DFT results

formula	space group	case	theory	remark	result
Al	Fm-3m	silicon impurity atom on the (111) facet, unreconstructed, with the B step (close-packed, with a triangular microfacet), on the vicinal (332) surface with terraces 13.1 Å wide, one Si per 8.5 Å of step	r2SCAN+rVV10 on rescaled PBEsol geometries	this method missed its lab check; sensitive to the k-mesh	energy gain on moving from the preferred terrace site to the preferred step site (positive if more stable at the step) 0.34 eV; change in step line energy upon Si segregation from the terrace to the step edge -41 meV/Å; dilute-limit Boltzmann estimate of log10(best step site occupancy/best terrace site occupancy) at 25 °C 5.8; dilute-limit Boltzmann estimate of log10(best step site occupancy/best terrace site occupancy) at 200 °C 3.7; dilute-limit Boltzmann estimate of log10(best step site occupancy/best terrace site occupancy) at 400 °C 2.6
NiAl	Pm-3m	adsorbed atomic C on the (110) surface, unreconstructed, with the step along [1-11], on the vicinal (5 4 -1) surface with terraces 10.5 Å wide, one C per 9.9 Å of step	RPBE on rescaled PBEsol geometries	the same calculation in r2SCAN+rVV10 missed its lab check	energy gain on moving from the preferred terrace site to the preferred step site (positive if more stable at the step) -0.09 eV; change in step line energy upon C segregation from the terrace to the step edge 9 meV/Å; dilute-limit Boltzmann estimate of log10(best step site occupancy/best terrace site occupancy) at 25 °C -1.6; dilute-limit Boltzmann estimate of log10(best step site occupancy/best terrace site occupancy) at 200 °C -1.0; dilute-limit Boltzmann estimate of log10(best step site occupancy/best terrace site occupancy) at 400 °C -0.7
Rh	Fm-3m	molybdenum impurity atom on the (111) facet, unreconstructed, with the B step (close-packed, with a triangular microfacet), on the vicinal (332) surface with terraces 12.3 Å wide, one Mo per 8.0 Å of step	LDA on rescaled PBEsol geometries	the same calculation in r2SCAN+rVV10 missed its lab check	energy gain on moving from the preferred terrace site to the preferred step site (positive if more stable at the step) 0.43 eV; change in step line energy upon Mo segregation from the terrace to the step edge -54 meV/Å; dilute-limit Boltzmann estimate of log10(best step site occupancy/best terrace site occupancy) at 25 °C 7.3; dilute-limit Boltzmann estimate of log10(best step site occupancy/best terrace site occupancy) at 200 °C 4.6; dilute-limit Boltzmann estimate of log10(best step site occupancy/best terrace site occupancy) at 400 °C 3.2
Ru	P63/mmc	atomic silicon adsorbed on the (0001) surface, unreconstructed, with the B step (close-packed, with a triangular microfacet), on the vicinal (01-19) surface with terraces 10.5 Å wide on average, between A and B steps in turn, one Si per 8.1 Å of step	r2SCAN+rVV10 on rescaled PBEsol geometries	this method missed its lab check	energy gain on moving from the preferred terrace site to the preferred step site (positive if more stable at the step) 0.74 eV; change in step line energy upon Si segregation from the terrace to the step edge -92 meV/Å; dilute-limit Boltzmann estimate of log10(best step site occupancy/best terrace site occupancy) at 25 °C 12.6; dilute-limit Boltzmann estimate of log10(best step site occupancy/best terrace site occupancy) at 200 °C 7.9; dilute-limit Boltzmann estimate of log10(best step site occupancy/best terrace site occupancy) at 400 °C 5.6